Calculated properties

crystal, case, method, remark, result
α-cristobalite SiO2(101) with 4.9 single silanols per nm², "reaction O-AlMe2* + H2 → O-AlHMe* + CH4 (co-reactant's ligand exchange; following O-H* + AlMe3 → O-AlMe2* + CH4; the grafted Al is bonded to one O and one OH of the surface), 1.63 nm² cell", HSE06-D3(BJ)//r²SCAN+rVV10 with a ωB97M-V cluster correction, r2SCAN+rVV10 missed its lab check on barriers, "E_act (adsorbed reactants → TS) 1.88 eV; ΔETS (vs. separated reactants) 1.82 eV; Ea,rev (from adsorbed products) 1.55 eV"
unpassivated Ge(111)-2×2 surface with germanium adatoms, "reaction GeH3SiH3(g) → GeH2SiH3* + H* (dissociative adsorption; GeH2SiH3 goes to the Ge rest atom and H to the Ge adatom) at an adatom and the nearest rest atom (bare Ge and bare Ge), 1.66 nm² surface cell", rev-vdW-DF2//r²SCAN+rVV10, r2SCAN+rVV10 missed its lab check on barriers; a lower path may exist, "barrier height referenced to the adsorbed state 0.76 eV; energy of the transition state above the separated reactants 0.40 eV; activation energy for the back reaction 1.30 eV; overall barrier height, largest energy difference between any state and a later, higher one 0.76 eV"